Task: estimate the PET-OMat-S (machine-learned potential) result for AuIrSe₂ (No. 166).
Answer: incompressibility 92 GPa

Task: estimate the HSE06 result for CaBi₂HfO₆ (No. 146) (-3.6% biaxial strain in the (0001) plane, other dimensions held).
Answer: mean nearest-neighbour distance 2.135 Å, smallest first-neighbour distance of bismuth 2.251 Å and longest Bi bond length in the first coordination shell 2.485 Å